With r²SCAN+rVV10, we obtain for R-3m Pt2Te3(0001) on a P2_13 RuGe(100) substrate (remark: this method failed a lab check: work of separation) an ideal work of separation (W_sep) of 1.25 J/m^2.
Calculations on Cm ScAl3N4(010) [wurtzite (11-20)] on I4/mmm Bi2O2Te(112) with r²SCAN+rVV10 yield an ideal work of separation (W_sep) of 0.91 J/m^2, a minimum atom–atom distance between film and substrate of 1.78 Å and an interfacial dipole shift of -0.24 eV.
Calculations on Au(001) on Si-terminated La2SiO5(010) (X1 oxyorthosilicate type) with r²SCAN+rVV10 (remark: this method failed a lab check: a work of adhesion's change between two substrates) yield a separation work of 0.71 J/m^2, a metal–substrate work of adhesion Wa (not exceeding 2σ_metal) of 0.71 J/m^2 and an equilibrium contact angle of 119 deg.
With r²SCAN+rVV10, we obtain for P4/nmm CuMnAs(100) on a R-3m Ba3Nb2O8(01-12) substrate (remark: this method failed a lab check: work of separation) an ideal work of separation (W_sep) of 0.98 J/m^2.
Calculations on CuZn(110) on W-terminated WC(0001) (tungsten carbide type) with r²SCAN+rVV10 yield a separation work of 3.92 J/m^2, a metal–substrate work of adhesion Wa (not exceeding 2σ_metal) of 3.23 J/m^2, an equilibrium contact angle of 0 deg and a separation between the metal and substrate slabs of 2.20 Å.
With r²SCAN+rVV10, we obtain for Fm-3m BaO(100) on a Pm-3m CsAu(100) substrate an ideal work of separation (W_sep) of 0.32 J/m^2, a minimum atom–atom distance between film and substrate of 2.82 Å and an interfacial dipole shift of -1.13 eV.
With r²SCAN+rVV10, we obtain for Sb(0001) on Pb-terminated PbTiO3(100) (tetragonal perovskite type) (remark: this method failed a lab check: a work of adhesion's change between two substrates) a separation work of 0.28 J/m^2, a metal–substrate work of adhesion Wa (not exceeding 2σ_metal) of 0.28 J/m^2 and an equilibrium contact angle of 94 deg.
Calculations on P2_13 RhSi(100) on a P-6m2 TaN(10-10) substrate with r²SCAN+rVV10 yield an ideal work of separation (W_sep) of 1.66 J/m^2, a minimum atom–atom distance between film and substrate of 1.86 Å and a work function difference (film minus the substrate) of -0.83 eV.
With r²SCAN+rVV10, we obtain for Au(001) on CaZrO3(001) (orthorhombic perovskite type) (remark: this method failed a lab check: a work of adhesion's change between two substrates) a separation work of 0.88 J/m^2, a metal–substrate work of adhesion Wa (not exceeding 2σ_metal) of 0.88 J/m^2 and an equilibrium contact angle of 112 deg.
With r²SCAN+rVV10, we obtain for Fm-3m Co2MnSi(110) on a P6_3/m Si3N4(10-10) substrate (remark: this method failed a lab check: work of separation) an ideal work of separation (W_sep) of 2.63 J/m^2.
With r²SCAN+rVV10, we obtain for R3m MoS2(0001) on a P-3m1 Ge2Sb2Te5(0001) substrate an ideal work of separation (W_sep) of 0.28 J/m^2, a minimum atom–atom distance between film and substrate of 3.55 Å and an interfacial dipole shift of 0.20 eV.
Calculations on Ba(110) on HfO2(110) (polar orthorhombic hafnia structure) with r²SCAN+rVV10 (remark: this method failed its lab check) yield a separation work of 1.32 J/m^2, a metal–substrate work of adhesion Wa (not exceeding 2σ_metal) of 0.80 J/m^2 and an equilibrium contact angle of 0 deg.
Calculations on R-3 MgPSe3(0001) on a R-3c LaAlO3(0001) substrate with r²SCAN+rVV10 yield an ideal work of separation (W_sep) of 0.30 J/m^2, a minimum atom–atom distance between film and substrate of 3.13 Å and an interfacial dipole shift of 0.01 eV.
With r²SCAN+rVV10, we obtain for I4/mmm WSi2(101) on a Cmcm ScGe(111) substrate an ideal work of separation (W_sep) of 2.35 J/m^2, a minimum atom–atom distance between film and substrate of 2.31 Å and a work function difference (film minus the substrate) of 0.97 eV.
Calculations on Pnma Ni2Ge(001) on a F-43m InAs(110) substrate with r²SCAN+rVV10 (remark: this method failed a lab check: work of separation) yield an ideal work of separation (W_sep) of 2.15 J/m^2.
Calculations on P-6m2 WC(10-10) on a R-3m MgCN2(01-12) substrate with r²SCAN+rVV10 (remark: this method failed a lab check: work of separation) yield an ideal work of separation (W_sep) of 0.74 J/m^2.